Computed values

Compound, Symmetry, System, Method, Remark, Result
r-boron nitride, -, "O(N), 1 in 32", MACE-MPA-0 (machine-learned potential), doubtful: it includes the strain energy of another functional's geometry, substitution energy E_sub -0.74 eV
triclinic Pd9PtAl4, P1, close pair, r2SCAN+D3(BJ), -, density of states within about 0.4 eV of the Fermi energy 0.339 states/eV per atom
Cu2GeS3, Imm2, "Cd substituting for Cu, 1 in 10", MACE-MPA-0 (machine-learned potential), -, substitution energy E_sub 0.02 eV
monoclinic ZnWO4 (zinc tungsten oxide), P2/c, "As(Zn), 1 in 4", GGA-PBEsol, -, cell spin magnetic moment 1 Bohr magnetons; maximum spin magnetic moment on a single atom 0.194 Bohr magnetons